{"compound": "orthorhombic KSn₃As₃", "space_group": "Pnma", "method": "an optimally tuned hybrid (PBE-based)", "tuned share of exact exchange at short range [%]": 22.4, "spread of the Wannier function that it's tuned on [Å²]": 5.91}